{"compound": "Mo4ZnGeC2", "space_group": "P-6m2", "method": "PET-OMAD-S (machine-learned potential)", "mean atomic volume [Å^3/atom]": 13.0}
{"compound": "tetragonal cadmium diarsenide", "space_group": "I4_122", "system": "uniaxial strain ε = -1.5% along [110]", "method": "PBEsol", "lowest ω_opt(Γ) (< 0 if imaginary) [cm⁻¹]": 46.98}
{"compound": "monoclinic lithium strontium iodide (Li2SrI4)", "space_group": "C2/m", "system": "with the lattice vectors of Li2CaI4", "method": "LC-ωPBE", "remark": "without LO-TO splitting", "ω_max(Γ) [cm⁻¹]": 340}
{"compound": "Na2InScS4", "space_group": "P-3m1", "method": "PET-MAD-S 1.6 (machine-learned potential)", "elastic tensor component C44 [GPa]": 18.30, "VRH Poisson's ratio": 0.269, "polycrystalline P-wave velocity [km s⁻¹]": 5.254, "isotropic aggregate VS [km s⁻¹]": 2.952, "elastic Debye temperature θD [K]": 355.2}
{"compound": "monoclinic sodium magnesium bismuth oxide (Na3Mg2BiO6)", "space_group": "C2/m", "method": "PBEsol", "formation energy [eV/atom]": -1.88}
{"compound": "AgCuZnAl", "space_group": "P4mm", "method": "SCAN", "formation energy [eV/atom]": -0.15}
{"compound": "tetragonal AsB3N2", "space_group": "I-4m2", "method": "MN15-L", "calculated bandgap [eV]": 1.03}
{"compound": "Rb3TeH", "space_group": "Pm-3m", "method": "r²SCAN-L", "mean atomic volume [Å^3/atom]": 34.4}
{"compound": "tetragonal AlBGa2N4", "space_group": "P-42m", "system": "under biaxial strain of +1.5% in the (001) plane", "method": "r2SCAN", "lowest ω_opt(Γ) (< 0 if imaginary) [cm⁻¹]": 203.5, "isotropic average of the lattice thermal conductivity tensor at room temperature [W/(m·K)]": 66.93, "lattice thermal conductivity perpendicular to the c axis at room temperature [W/(m·K)]": 71.65, "c-axis lattice thermal conductivity at room temperature [W/(m·K)]": 57.50, "average κL at room temperature (isotopically pure) [W/(m·K)]": 71.06}
{"compound": "orthorhombic Al2AsP", "space_group": "Pmn2_1", "method": "PBEsol", "lowest ω_opt(Γ) (< 0 if imaginary) [cm⁻¹]": 86.71}
{"compound": "cubic AlPt3", "method": "HSE06", "remark": "without LO-TO splitting", "ω_max(Γ) [cm⁻¹]": 217}
{"compound": "rhombohedral lithium mercury nitride (Li4HgN2)", "space_group": "R-3m", "method": "SevenNet-0 (machine-learned potential)", "arithmetic mean of the Voigt and Reuss shear moduli [GPa]": 36.16, "E_VRH [GPa]": 91.81, "elastic tensor component C11 [GPa]": 105.5, "elastic tensor component C12 [GPa]": 38.88, "elastic tensor component C13 [GPa]": 31.27, "elastic tensor component C33 [GPa]": 202.6}